{"formula": "Cl guest atoms at the symmetric (10-11)[1-210] tilt boundary of hcp Ru", "case": "1.52 solutes per nm² of boundary", "xc": "RPBE", "remark": "the same calculation in r2SCAN missed its lab check", "strongest-binding-site segregation energy, relative to the most stable site in bulk Ru (negative if bound) [eV]": -0.61}